a-CaMgSi2O6, reaction Ca-O + HF → Ca-F + H-O of one molecule with one Ca-O bond, at one typical 2.43 Å bond of the attacked CaO7 unit, leaving-group O attached to 1 Si and 3 Ca, its other bonds at 105°, 110° and 117° to this one / PBE0-D3(BJ) on r2SCAN+rVV10 geometries (remark: a learned potential made the glass) / calculated Γ-point band gap of the cell before the molecule is introduced 6.59 eV / calculated HOMO–LUMO gap of the reactant-complex cell at Γ 6.56 eV / calculated transition-state band gap at Γ 6.59 eV / calculated Γ–Γ gap of the periodic cell in the product configuration 6.62 eV